Computed values

Compound  System  Method  Remark  Result
W(110) with a 0.5 ML p(2×1) O overlayer in threefold hollow sites  reaction H2 → H* + H* (dissociative adsorption), surface supercell of 1.13 nm²  rev-vdW-DF2//r²SCAN+rVV10  r2SCAN+rVV10 missed its lab check on barriers; a barrierless path may exist  barrier height referenced to the adsorbed state 0.11 eV; relative energy of the transition state (zero = separated reactants) 0.05 eV; activation energy for the back reaction 0.94 eV; ΔE‡_overall, largest rise from any state to a subsequent one 0.11 eV
amorphous SiO2 with 4.1 OH per nm²  reaction O-H* + O-PO(OMe)2* → (O)2PO(OMe)* + MeOH (later ligand exchange; following O-H* + PO(OMe)3 → O-PO(OMe)2* + MeOH; the grafted P is bonded to one O of the surface), 1.45 nm² cell  RPBE//r²SCAN+rVV10  r2SCAN+rVV10 missed its lab check on barriers; one patch of a glass that a learned potential made  energy barrier 2.50 eV; reverse activation barrier E$_a$,r with respect to the adsorbed products 2.12 eV
Cu(111) clean surface  reaction Ni(CO)4 → Ni(CO)3* + CO* (dissociative adsorption), surface supercell of 0.88 nm²  RPBE//r²SCAN+rVV10  r2SCAN+rVV10 missed its lab check on barriers  barrier height referenced to the adsorbed state 0.10 eV; relative energy of the transition state (zero = separated reactants) 0.92 eV; activation energy for the back reaction 0.26 eV; ΔE‡_overall, largest rise from any state to a subsequent one 0.92 eV
2×1-reconstructed Ge(001), otherwise H-terminated  reaction CH3* + H* → CH4(g) (recombinative desorption) at neighbouring atoms of two dimers in one row (Ge-CH3 and Ge-H), surface supercell of 2.56 nm²  HSE06-D3(BJ)//r²SCAN+rVV10 with a ωB97M-V cluster correction  r2SCAN+rVV10 missed its lab check on barriers  reaction barrier 2.94 eV; E$_b$,rev referenced to the adsorbed products 1.70 eV
clean (101) surface of anatase TiO$_2$  ligand transfer O* + CCl4 → O-CCl3* + Cl*, which hands Cl to a top Ti atom (originally bonded to 5 O), cell area 1.55 nm²  r²SCAN+rVV10  not checked against measurements; the saddle may be that of another motion  E(TS) − E(adsorbed state) 1.26 eV; apparent activation barrier relative to the separated reactants 0.67 eV; energy barrier for the back reaction 2.39 eV; max_(i<j) (E$_j$ − E$_i$) along the reaction path 1.26 eV
Si(111) capped by a monolayer of H, one on each topmost Si  etch step (*Si)SiBr3 + Br(g) → *Si• + SiBr4(g) (Br• breaking the last Si-Si back bond; once the site has reacted with 2 HBr), cell area 1.15 nm²  HSE06-D3(BJ)//r²SCAN+rVV10  this method missed its lab check on barriers; its electronic state is in doubt; semilocal DFT tends to lower or remove radicals' barriers; the path was followed in a higher electronic state  E(TS) − E(adsorbed state) 0.83 eV; reverse barrier height referenced to the adsorbed products 2.88 eV
Si$_4$O$_5$N$_2$ in the amorphous state  reaction Si-O + H2 → Si-H + H-O of one molecule with one Si-O bond, at the bond site of the lowest-energy saddle point identified  r²SCAN on r²SCAN+rVV10 geometries  barely checked against measurements; a learned potential made the glass; probably about 0.2 eV too low, to judge by coupled cluster on molecules  activation energy relative to the molecule's lowest-energy state next to the bond 0.81 eV
ScF3(100) at its sixfold site  ligand transfer F* + Hacac → acac* + HF, which hands acac to a top Sc atom (originally bonded to 6 F), 1.62 nm² cell  rev-vdW-DF2//r²SCAN+rVV10  r2SCAN+rVV10 missed its lab check on barriers; a higher saddle may lie on the way; a lower path may exist; the barrier may be largely the molecule's release from another site; the saddle covers only part of the step  E(TS) − E(adsorbed state) 0.79 eV; apparent activation barrier relative to the separated reactants -0.83 eV; reverse barrier height referenced to the adsorbed products 0.13 eV